Calculated properties

We ran r²SCAN+rVV10 on PtPbBr6 [#15] and found that its cell volume per atom is 30 Å3/atom.